First-principles data

Crystal, Space group, System, Functional, Remark, Result
WS2, -, "recoiling W atom, 2H polytype, bonded to 6 S, 150-atom cell at 0 K, at r2SCAN+rVV10's lattice, kicked about 3° off the line of one of its bonds, away from that neighbour, 42° from pointing at a bonded neighbour, 47° from the c axis, on a line that passes 1.3 Å from the S atom 3.8 Å ahead, one trajectory after a recoil of 20.6 eV", PBEsol on r2SCAN geometries, not checked against measurements, potential energy over the perfect crystal's (at the trajectory's highest frame) 14.88 eV
SiO2, -, "recoiling Si atom, α-quartz structure, bonded to 4 O, 180-atom cell at 0 K, kicked about 3° off [10-10], 50° from pointing at a bonded neighbour, on a line that passes 1.0 Å from the O atom 4.0 Å ahead, one trajectory after a recoil of 35.7 eV", r2SCAN molecular dynamics, -, potential energy over the perfect crystal's (at 37.56 fs) 26.70 eV; potential energy over the perfect crystal's (at 56.36 fs) 24.89 eV; potential energy over the perfect crystal's (at 82.23 fs) 23.12 eV; potential energy over the perfect crystal's (at 124.34 fs) 19.36 eV; potential energy over the perfect crystal's (at 185.31 fs) 18.30 eV; potential energy over the perfect crystal's (at 276.85 fs) 15.51 eV
GaN, P63mc, "recoiling Ga atom, wurtzite structure, bonded to 4 N, 192-atom cell at 0 K, kicked about 3° off the line of one of its bonds, towards that neighbour, 3° from pointing at a bonded neighbour, 108° from the c axis, on a line that passes 0.1 Å from the N atom 1.9 Å ahead, one trajectory after a recoil of 27.1 eV", r2SCAN molecular dynamics, -, potential energy over the perfect crystal's (at 58.8 fs) 19.23 eV; potential energy over the perfect crystal's (at 86.1 fs) 21.29 eV; potential energy over the perfect crystal's (at 129.55 fs) 21.80 eV; potential energy over the perfect crystal's (at 192.88 fs) 19.09 eV; potential energy over the perfect crystal's (at 290.49 fs) 19.96 eV; potential energy over the perfect crystal's (at 434 fs) 18.67 eV
AlAs, F-43m, "recoiling As atom, bonded to 4 Al, 144-atom cell at 0 K, kicked about 3° off [110], 33° from pointing at a bonded neighbour, on a line that passes 0.2 Å from the As atom 4.0 Å ahead, one trajectory after a recoil of 32.6 eV", PBEsol on r2SCAN geometries, not checked against measurements, potential energy over the perfect crystal's (at the trajectory's highest frame) 21.27 eV
AlF3, -, "recoiling Al atom, α-AlF3 structure, bonded to 6 F, 176-atom cell at 0 K, kicked along [1 -0.14 -0.86 -0.18], 22° from pointing at a bonded neighbour, on a line that passes 0.5 Å from the F atom 4.1 Å ahead, one trajectory after a recoil of 56.3 eV", r²SCAN, not checked against measurements, potential energy over the perfect crystal's (at the trajectory's highest frame) 36.66 eV
Si3N4, -, "recoiling N atom, β-Si3N4 structure, on a threefold axis, bonded to 3 Si, 182-atom cell at 0 K, kicked about 3° off [10-10], 6° from pointing at a bonded neighbour, on a line that passes 0.2 Å from the Si atom 1.7 Å ahead, one trajectory after a recoil of 46.9 eV", r2SCAN molecular dynamics, -, potential energy over the perfect crystal's (at 294.29 fs) 19.05 eV
InGaZnO4, -, "recoiling O atom, layered, Ga/Zn-ordered structure, axes b < a < c, bonded to 2 Ga and 2 Zn, 182-atom cell at 0 K, kicked along [0.73 1 0.09], 38° from pointing at a bonded neighbour, on a line that passes 0.5 Å from the O atom 3.2 Å ahead, one trajectory after a recoil of 15.7 eV", HSE06 on r2SCAN geometries, "not checked against measurements; may be off, as a trajectory didn't conserve energy well; may depend on the k-points and the cell's size", potential energy over the perfect crystal's (at the trajectory's highest frame) 12.56 eV
Si2N2O, -, "recoiling N atom, sinoite structure, axes c < b < a, bonded to 3 Si, 200-atom cell at 0 K, kicked along [-0.17 1 -0.64], 54° from pointing at a bonded neighbour, on a line that passes 1.4 Å from the Si atom 1.0 Å ahead, one trajectory after a recoil of 17.2 eV", HSE06 on r2SCAN geometries, not checked against measurements, potential energy over the perfect crystal's (at the trajectory's highest frame) 15.20 eV